{"formula": "V₄SnO₂Se", "sg": "P6̄m2, no. 187", "xc": "PBEsol", "electronic density of states near the Fermi level (within about 0.2 eV) [states/eV per atom]": 0.575, "VRH shear modulus G [GPa]": 47.43, "isotropic Young's modulus in the Voigt–Reuss–Hill (VRH) scheme [GPa]": 129.8, "elastic modulus C11 [GPa]": 233.3, "elastic modulus C12 [GPa]": 189.6, "elastic modulus C13 [GPa]": 83.60}
{"formula": "Y₂IrRh", "sg": "Fm3̄m, no. 225", "xc": "PET-OMat-S (machine-learned potential)", "mean atomic volume [Å³ per atom]": 20.2}
{"formula": "SbBr3", "sg": "P-1", "case": "at 1 GPa", "xc": "rVV10", "longest Br bond length in the first coordination shell [angstrom]": 2.861, "volumetric change [%]": -5.696}
{"formula": "Sr₂CaZn₂P₄", "sg": "C2/m, no. 12", "xc": "MACE-MPA-0 (machine-learned potential)", "ΔEf [eV/atom]": -0.87}
{"formula": "ScRhPtZn", "sg": "F4̄3m, no. 216", "xc": "HSE06", "mean atomic volume [Å³ per atom]": 15.2}
{"formula": "InSiP", "sg": "R3m", "xc": "PET-MAD-S 1.6 (machine-learned potential)", "lowest Γ-point phonon frequency excluding acoustic modes (imaginary reported as negative) [cm^-1]": 49.62, "average κL at room temperature [W/mK]": 34.31, "300 K lattice thermal conductivity (LTC) transverse to the c axis [W/mK]": 38.40, "c-axis phonon thermal conductivity κph at room temperature [W/mK]": 26.13, "average lattice thermal conductivity of the isotopically pure crystal at room temperature [W/mK]": 34.81}
{"formula": "KInS₂", "sg": "P3m1, no. 156", "xc": "rSCAN", "calculated minimum direct band gap [eV]": 2.217}
{"formula": "Ga₂AlB₂P₅", "sg": "R3m, no. 160", "xc": "PET-OMat-S (machine-learned potential)", "incompressibility [GPa]": 99}
{"formula": "2H-ScCuO2", "sg": "P63/mmc", "case": "-2% uniaxial strain along [0001]", "xc": "rigid-ion Morse (force field)", "energy difference ΔE with respect to the unstrained lattice [meV per atom]": 7.794, "σ (uniaxial, tension positive) [GPa]": -9.870}
{"formula": "CsAgO2", "sg": "C2/c", "case": "on the lattice of RbAgO2", "xc": "PBEsol", "calculated minimum direct band gap [eV]": 1.425}
{"formula": "CoPtNiSi₃", "sg": "R3m, no. 160", "xc": "r²SCAN", "lowest Γ-point phonon frequency excluding acoustic modes (imaginary reported as negative) [cm^-1]": 99.88}
{"formula": "Sr₃PCl₃", "sg": "Pm3̄m, no. 221", "xc": "r²SCAN", "remark": "without LO-TO splitting", "highest phonon wavenumber at q = 0 (without LO–TO splitting) [cm^-1]": 230}